Computed values

| Compound | Space group | System | Functional | Remark | Result |
|---|---|---|---|---|---|
| monoclinic zirconia | - | nearest-neighbor C_O–Sc_Zr pair, charge 0, spin 1/2, on the O site with 3 Zr at a mean 2.09 Å, about C1 symmetry, nucleus: O with 3 Zr at 2.15 to 2.25 Å and 1 Sc at 2.21 Å, 2.66 Å from the atom with the most spin | r2SCAN on HSE06 geometries | this charge is never the stable one; in a test radical the isotropic part was over 25% off the all-electron value | ¹⁷O isotropic hyperfine coupling constant -23.0 MHz; ¹⁷O dipolar hyperfine coupling T (A∥ = a_iso + 2T) -6.43 MHz |
| ordered Hf₀.₅Zr₀.₅O₂ | #7 | nearest-neighbor La_Zr–Y_Zr pair, polar orthorhombic phase, Hf and Zr in alternate (001) planes, charge -1, spin 1/2, about C1 symmetry, nucleus: Hf with 7 O at 2.03 to 2.29 Å, 4.04 Å from the atom with the most spin | DD-PBE0 on HSE06 geometries | this charge is never the stable one | net spin within the atom's Voronoi cell 0.008 electrons |
| V_O near the SiO₂/GaN(1-100) interface | - | 2-coordinated site (all Si) in amorphous SiO₂, 1.5 Å away from interface 1 | TASK | one site in one model; the defect moves or rebonds away from this site; the same calculation in HSE06 missed its lab check | ε(+2/0) − E_VBM, GaN 2.11 eV |
| cubic trinickel silicide | #221 | rhodium diffusion via vacancies, occupying the Ni lattice site, associated with a missing Ni atom | PBEsol on r2SCAN geometries | not checked against measurements | binding energy of the solute–vacancy pair (positive values mean binding) 0.08 eV |
| hydroxylated MgO(111), with 13.1 bridging OH per nm², after replacing 9.8 OH per nm² by F | - | reaction OH(surface) + HF(g) → F(surface) + H2O(g), 0.92 nm² cell | rev-vdW-DF2//r2SCAN+rVV10 | not checked against measurements | ΔE_r averaged over coverage from 0 to this value -0.74 eV; mean differential reaction energy over the coverage step from 6.6 per nm² to this coverage -0.58 eV |
| cubic yttrium oxide | - | nearest-neighbor Ca_Y–N_O pair, charge -1, spin 1/2, on the Y site with 6 O at a mean 2.28 Å, about C1 symmetry, nucleus: Ca with 5 O at 2.29 to 2.41 Å and 1 N at 2.51 Å, part of the defect, 2.51 Å from the atom with the most spin | r2SCAN on HSE06 geometries | the isotropic part lacks core polarization | ⁴³Ca Fermi-contact hyperfine constant -11.0 MHz; anisotropic ⁴³Ca hyperfine constant b (A∥ = a + 2b) -3.41 MHz |
| β-silicon nitride | - | nearest-neighbor B_Si–Si_N pair, N site surrounded by 3 Si atoms averaging 1.73 Å away, m_tot(q = +1) = 1 μB, m_tot(q = 0) = 0 μB | DD-r2SCAN | the same atoms are lower as another defect; such barriers missed their lab check, and real ones can be far lower | E_b (Marcus), hole capture, q = 0 0.31 eV |
| the reaction Hf(N(CH3)2)2Cp(NH)* → Hf(HN(CH3)2)(N(CH3)2)CpN* on Hf/N-terminated HfN(100) | - | - | harmonic transition-state theory on r2SCAN+rVV10//rev-vdW-DF2 | the same calculation in rev-vdW-DF2 missed its lab check on barriers; the barrier may be far too high, as the path may not begin at the reactant's lowest pose; further bonds break past the saddle | log10 k_fwd (s⁻¹) at 200 °C -11.8; log10 k_fwd (s⁻¹) at 300 °C -7.3; log10 k_fwd (s⁻¹) at 400 °C -4.1; 300 °C reverse rate constant, log10(k/s⁻¹) -1.7 |
| polar orthorhombic (Pca21) HfO2 with Ho on 12.5% of the cation sites and compensating vacancies on 3.12% of the O sites | - | stress-free, one quasi-random Hf28Ho4O62 cell, lowest unconstrained path found for polarization reversal in 32 formula units | HSE06 on r2SCAN+rVV10 geometries | not checked against measurements; its saddle is one of uniform reversal | ferroelectric switching barrier 34.1 meV per formula unit |
| free-standing ZrO₂ slab (parent phase: polar orthorhombic Pca21, orientation: (111), cation layers: 6) | - | polar c axis, 1×2 cell, 2 OH⁻ on the P+ face and 2 H⁺ on the P− face, 2 Y_Zr + 1 V_O per 92 Å² cell, Y in the outermost cation layer of the P− face | PBEsol on r2SCAN+rVV10 geometries | the same calculation in r2SCAN+rVV10 missed its lab check; includes a lasting rearrangement of the host | Y segregation energy relative to the slab centre (negative if favourable) -1.006 eV per Y |
| OH-terminated α-cristobalite SiO₂(101) bearing 4.9 single Si–OH groups per square nanometer | - | C atom (in a molecule with no bond to the surface; bonded to 3 H and Si; one of 3 alike) of intact adsorbed trimethyl(pyrrolidino)silane, surface coverage 0.61 nm⁻² | HSE06 ΔSCF on r2SCAN+rVV10 geometries | not checked against measurements | core-level C 1s binding-energy shift (relative to C bonded to 3 H and Si in gaseous SiMe3(NC4H8)) 0.05 eV |
| C adatom over second-layer C, dangling bond backed by three Si, near the SiO₂ interface on polar 4H-SiC | - | 0.5 Å into the amorphous SiO2 from interface 1, the Si face, (0001), of 4H-SiC against SiO2, total charge +1, reaction: among the atoms of C-H + H in a bond of the channel, a step that breaks C-H, Si-C and Si-H and forms C-Si and C-H | HISS | one path at one site in one model; the same calculation in HSE06 missed its lab check | reactant-state energy relative to the isolated neutral dangling bond, a gas-phase H₂ molecule and a hole at the top of the 4H-SiC valence band -2.40 eV; final-state energy (relative to the neutral dangling bond alone, H₂ gas and a hole at the valence edge of 4H-SiC) -5.03 eV |
| decomposition of adsorbed Mo(C₆H₆)(CO) to adsorbed Mo(CO) and adsorbed C₆H₆ on the Mo(110) surface | - | - | harmonic transition-state theory on rev-vdW-DF2 | this method missed its lab check on barriers; an adsorbate's ring lies on the surface, and has nearly left its metal; close to its periodic image, so may depend on the cell's size | log10 k_fwd (s⁻¹) at 200 °C 5.1; log10 k_fwd (s⁻¹) at 300 °C 6.5; log10 k_fwd (s⁻¹) at 400 °C 7.5 |
| amorphous In-Ga oxide (In:Ga = 3:1) | - | O atom (bonded to 1 In and 2 Ga; 3.09 Å from the defect) at an O vacancy holding one H (charge -1; as H on metal; the missing O was bonded to 4 In; nearest metals In at 1.7 Å, In at 2.3 Å, In at 2.4 Å, In at 2.7 Å and In at 3.2 Å) | r²SCAN | not checked against measurements; a learned potential made the glass; it may ionize in a larger cell; metals trap two of the electrons, and in HSE06 such forms are almost never as stable as charge +1; without the cell's charged background, about 0.2 eV higher per unit of positive charge; with the core hole its sign may differ | initial-state chemical shift of the O 1s binding energy from its mean in the defect-free film -0.28 eV; initial-state oxygen 1s core-electron binding energy minus that of the same atom without the defect 0.09 eV |
| (2×1) reconstruction of clean Si(001) | - | band of the bend of SnH bonded to three Si (2 modes per cell) at the reacting site after the step GeH4(g) → GeH3* + H* (at the two atoms of one dimer (bare Si and bare Sn)), cell area 2.4 nm² | r2SCAN+rVV10 | the product may have lower forms | harmonic vibrational frequency (intensity-weighted average) 459 cm^-1; harmonic frequency with H replaced by D 325 cm^-1 |
| HfSiO4 | I41/amd | B on Si's site next to interstitial H, charge +1, spin 1/2, about C1 symmetry, nucleus: O with 1 B at 1.42 Å and 2 Hf at 2.15 to 2.22 Å, 2.49 Å from the atom with the most spin | DD-PBE0 on HSE06 geometries | - | ¹⁷O isotropic hyperfine coupling constant -4.12 MHz; ¹⁷O dipolar hyperfine coupling T (A∥ = a_iso + 2T) -6.75 MHz; ¹⁷O quadrupole coupling constant -4.15 MHz; net spin within the atom's Voronoi cell 0.036 electrons |
| amorphous indium gallium oxide with an atomic In:Ga ratio of 1:1 | - | In atom (bonded to 6 O at 2.10 to 2.45 Å), defect-free, melt-quenched sample 5 | HSE06 on r2SCAN geometries | such values missed their lab check, which had only other elements; a learned potential made the glass; the sign means little, as η is near 1 | ¹¹⁵In NMR quadrupolar coupling parameter C_Q -211 MHz |
| Y solute at the (10-12)[1-210] symmetrical tilt grain boundary in hcp Ru | - | one solute per 0.69 nm² of GB, occupying the most loosely packed Ru site | r²SCAN | this method missed its lab check | solute binding energy relative to a substitutional site in bulk Ru, negative if bound -1.51 eV |
| amorphous InGaZnO₄ with 6.9 OH groups/nm² | - | adsorbed product of the step O-H* + Ta(NtBu)(NEt2)3 → O-Ta(NtBu)(NEt2)2* + HNEt2, surface coverage 0.86 nm⁻² | r2SCAN on r2SCAN+rVV10 geometries | one small patch, and a learned potential made the glass; the surface is metastable, as it has a lower form; the product may have lower forms | ΔE_vac relative to the adsorbate-free surface -0.14 eV |
| bare Re(0001) | - | reaction H2 → H* + H* (dissociative adsorption), 1.05 nm² cell | rev-vdW-DF2//r2SCAN+rVV10 | not checked against measurements | adsorption energy of the reactant before it reacts (negative values mean binding) -0.41 eV; reaction energy from separated reactants to product -1.41 eV |
| the second transition state in the aqueous cleavage of the Ga-N bond of GaCl2(H2O)-NHGa(OH)2(H2O) (a cluster model of GaN) by HF with H3O⁺ | - | 3 further explicit waters, etchant at 1 mol/L, its parts already together, a path on which the metal first binds the new group; at this point: Ga-N breaks | ωB97M-V/SMD//B3LYP-D4 | - | Wiberg bond index (WBI) for the Ga-N bond to the departing group 0.07; IAO partial charge of the central Ga 1.09 e; intrinsic atomic orbital (IAO) charge of the departing nitrogen -0.98 e |
| clean (10-10) facet of GaN | - | ordered monolayer of the alcohol C8H18O (R-OH → RO* + H*, R = octyl, H* on a surface anion), packing density 3.04 molecules/nm², 1 per supercell | rev-vdW-DF2 | this kind of calculation missed its lab check; such tilts were far too large | tail-group tilt (from surface normal) 57 deg |
| Si₄O₅N₂ film on the Si(001) substrate | - | Si atom (bonded to 2 N at 1.80 to 1.88 Å and 2 Si at 2.40 to 2.51 Å; 1.6 Å from the defect's centre; 1.5 Å into the amorphous Si4O5N2 from the interface) at an N vacancy (charge 0; spin moment 1 μB; 1.6 Å into the amorphous Si4O5N2 from the interface) in a stack | r2SCAN ΔSCF on HSE06 geometries | atoms' shifts narrowly missed their lab check; one small model of the interface; the mean of any spin-split line; the carrier is trapped on other atoms nearby; the frozen core made Si's shifts 12% too large in test molecules; includes this model's interface dipole | ΔBE(Si 2p) vs. the interior mean of defect-free Si 2.27 eV |
| Cu_Si defect 2.6 Å beneath the Si/Ti-terminated (0001) surface of Ti₅Si₃ | - | - | r2SCAN+rVV10 on rescaled rev-vdW-DF2 geometries | the same calculation in rev-vdW-DF2 missed its lab check on pure metals; the slab may have a lower magnetic state | E_f(Cu_Si) with respect to solid Cu and Si 2.00 eV; E_segr from a like site at 5.1 Å depth to this site (negative if exothermic) -0.21 eV |
| amorphous In-Ga-Zn oxide (In:Ga:Zn = 5:1:3) | - | metal atom (of those within 4 Å) whose 1s level changes most at interstitial H (charge +1) | LAK ΔSCF on r2SCAN geometries | not checked against measurements; a learned potential made the glass; some sites aren't minima in HSE06; some sites include a lasting rearrangement of the glass | In 3d ΔBE spread (1σ over the 14 selected sites that are In) 0.24 eV; Zn 2p ΔBE spread (1σ over the 8 selected sites that are Zn) 0.16 eV |
| Si₀.₅Ge₀.₅(100)-(2×1) with the dangling bond of every dimer atom saturated by one H | - | C atom (in C4H10AlO; bonded to 3 H and C; one of 2 alike) of the adsorbed product of the step Si-H* + AlMe2(OiPr) → Si-AlMe(OiPr)* + CH4, surface coverage 0.82 nm⁻² | PBEsol ΔSCF on r2SCAN+rVV10 geometries | not checked against measurements; one random arrangement of the alloy; the product may have lower forms | C 1s binding energy shift relative to C bonded to 3 H and C in gas-phase AlMe2(OiPr) -1.04 eV |
| clean Nb(110) | - | ordered monolayer of the amine C12H27N (R-NH2 → RNH2*, R = dodecyl), packing density 3.72 molecules/nm², 2 per supercell | BEEF-vdW on rev-vdW-DF2 geometries | this kind of calculation missed its lab check; such changes were mostly too negative | ΔΦ -2.31 eV |
| gas-phase abstraction reaction of Ti(CH₃)Cl₃ with SiH₃ to give Ti(CH₃)Cl₂ and SiH₃Cl | - | - | transition-state theory with Eckart tunneling on CCSD(T)//ωB97X-D3(BJ) | not checked against measurements; overstated, as the saddle lies below the reactants; its basis overbinds saddles with such heavy atoms, so the barrier is probably too low | log10 k_HPL at 100 °C (k in cm³/molecule/s) -14.2; log10 k_HPL at 200 °C (k in cm³/molecule/s) -14.1; log10 k_HPL at 300 °C (k in cm³/molecule/s) -14.0; log10 k_HPL at 400 °C (k in cm³/molecule/s) -13.9 |
| bare (001) surface of C54-TiSi₂ | - | surface Ti atom (bonded to 8 Si, and to N of the adsorbate; 0.1 Å above the adsorbate-free surface's top heavy atom) beside intact adsorbed MeNH2, surface coverage 0.64 nm⁻² | PBEsol ΔSCF on r2SCAN+rVV10 geometries | its lab check passed, but had no case like this; the thin slab distorts; the surface is metastable, as it has a lower form | Ti 2p3/2 chemical shift referenced to the substrate's own Ti 2p3/2 line 0.61 eV |
| cubic cobalt disilicide | #225 | Ir_Co | r²SCAN | - | net Bader charge of iridium -2.63 e; μ(Ir) 0 Bohr magnetons; defect relaxation volume 8.0 Å^3; nearest Ir–Si separation 2.43 Å |
| amorphous InGaZnO_x (In/Ga/Zn molar ratio 1/4/1) | - | O atom (bonded to 3 Ga; 2.96 Å from the defect) at interstitial H (charge +1; as a hydroxyl; nearest metals Ga at 2.4 Å, In at 2.7 Å, Ga at 3.0 Å, Zn at 3.1 Å and Ga at 3.4 Å) | r²SCAN | such values missed their lab check; a learned potential made the glass | C_Q(¹⁷O) 4.33 MHz; quadrupolar asymmetry parameter η_Q 0.54 |
| amorphous gallium zinc oxide with an atomic Ga:Zn ratio of 1:1 | - | O atom (bonded to 4 Zn; 3.20 Å from the defect) at an O vacancy with one H 4.0 Å away (charge -1; as H on metal; the missing O was bonded to 2 Ga and 2 Zn; the metals nearest to the vacant site are Ga at 1.3 Å, Zn at 1.8 Å, Zn at 2.1 Å, Zn at 3.2 Å and Zn at 3.4 Å) | HSE06 on r2SCAN geometries | such values missed their lab check; a learned potential made the glass; metals trap two of the electrons | C_Q(¹⁷O) 0.90 MHz |